Calculations on CrB-type niobium monoboride(001) (7.9 Å thick layer) with DFT (PBE) (remark: doubtful) yield a N(E) within ~0.2 eV of EF of 0.295 states/eV per atom.
With DFT (LDA), we obtain for the (100) surface of NaZn2Ga2 (I4/mmm) (7.9 Å film) a N(E) within ~0.2 eV of EF of 0.490 states/eV per atom.
Calculations on the (11-20) surface of Ni2Ge (P63/mmc) (6.0 Å film) with revPBE yield a N(E) within ~0.2 eV of EF of 0.782 states/eV per atom.
With DFT (PBE), we obtain for Ni2TlS2 (No. 139) a N(E) within ~0.2 eV of EF of 0.890 states/eV per atom.
Calculations on Ta4V (No. 69) with DFT (PBE) yield a N(E) within ~0.2 eV of EF of 1.339 states/eV per atom.
Calculations on a (111)-cut slab of AuGa2 (thickness ~7 Å, Ge replacing the outermost Ga atoms) with DFT (r2SCAN) yield a N(E) within ~0.2 eV of EF of 0.454 states/eV per atom.
Calculations on WMo (Cmmm) with DFT (PBEsol) yield a N(E) within ~0.2 eV of EF of 0.541 states/eV per atom.
With vdW-DF-cx, we obtain for a 2D sheet of TaSnTe4 (No. 10) (number of layers: 2) a N(E) within ~0.2 eV of EF of 0.328 states/eV per atom.
Calculations on TiNiGeSi (Pmn21) with DFT (r2SCAN) yield a N(E) within ~0.2 eV of EF of 0.285 states/eV per atom.
Calculations on Hg2PBr (No. 160) with PBE+D3(BJ) yield a N(E) within ~0.2 eV of EF of 0.129 states/eV per atom.
Calculations on InGaAsSb (No. 160) with DFT (r2SCAN) yield a N(E) within ~0.2 eV of EF of 0.068 states/eV per atom.
Calculations on the (100) surface of PtPdGe2 (Pmn21) (5.5 Å film) with DFT (r2SCAN) yield a N(E) within ~0.2 eV of EF of 0.488 states/eV per atom.
With DFT (PBE), we obtain for Al2Cu(10-10) (No. 164) (7.4 Å thick layer) a N(E) within ~0.2 eV of EF of 0.324 states/eV per atom.
Calculations on a (010)-cut slab of calcium diantimonide (≈9-Å-thick layer) with DFT (PBE) (remark: doubtful) yield a N(E) within ~0.2 eV of EF of 0.488 states/eV per atom.
Calculations on TiSi (Cmmm) with WC yield a N(E) within ~0.2 eV of EF of 0.587 states/eV per atom and an average band velocity magnitude at EF of 4.357 10⁵ m/s.
Calculations on beta-tin elemental silicon(001) (10.6 Å thick layer) with PW91 (remark: doubtful) yield a N(E) within ~0.2 eV of EF of 0.339 states/eV per atom.